Simulation summary

formula & case & method & remark & transition level above valence band of GaAs (0/-1) [eV] \\
\hline
near-interface interstitial H atom in the pseudomorphic Al0.25Ga0.75As-on-GaAs(001) stack & 5.6 Å into the Al0.25Ga0.75As from interface 1, bonded to 1 As + 1 Ga at charge +1, bonded to 1 Al at charge -1 & r²SCAN & one site in one model; a metastable level in HSE06; the same calculation in HSE06 missed its lab check & 0.04 \\